Computed values

We ran r2SCAN on an O atom (bonded to 2 In and 1 Zn; 2.52 Å from the defect) at an O vacancy holding two H (charge 0; as two H on metals; the missing O was bonded to 2 In and 1 Ga; nearest metals Ga at 1.7 Å, In at 2.0 Å, In at 2.4 Å, Ga at 3.3 Å and Zn at 3.8 Å) in low-density amorphous InGaZnO4 (4.75 g/cm³) (remark: such values missed their lab check; a learned potential made the glass) and found that its quadrupole coupling C_Q of ¹⁷O is 5.30 MHz and its field-gradient asymmetry η is 0.64.